According to PBEsol+U, KGdS2 (R-3m, No. 166) has a net magnetization of 1.8 μB per atom.

At the HSE03 level, a (10-10)-oriented film of Fe3Sn (about 9 Å thick, with Ga for the outermost Sn) shows a calculated electronic band gap of 0.0 eV.

At the HSE12s level, a sheet of Mg2Al2Se5 (P-3m1) (1 layer) shows an IP of 5.5 eV.

At the HSE level, the (11-20) surface of InGaNAs (R3m) (3.7 Å film) shows a calculated E_g^dir of 2.326 eV.

At the PET-OMat-S (machine-learned potential) level, Si replacing Bi in Ag4SnBi (F-43m, No. 216) (1 in 4) shows a substitution energy of 0.9 eV.

At the HSE level, a (11-20)-oriented film of Mg3Pd (about 12 Å thick, with Au for the outermost Mg) shows a calculated electronic band gap of 0.0 eV.

At the GGA-PBEsol level, a (110)-oriented surface of Mn4CoAl5 (P4/mmm, No. 123) (7.8 Å film) (remark: doubtful) shows a near-E_F spin polarization of -9.16 %.

According to GGA-PBEsol, Pd replacing Ru in filled skutterudite NdRu4Sb12 (25% Pd) has an a-axis lattice constant of 9.296 angstrom, an average distance from the dopant site to its 6 nearest neighbors of 2.661 angstrom and a per-atom volume change ΔV/V_0 of 1.147 %.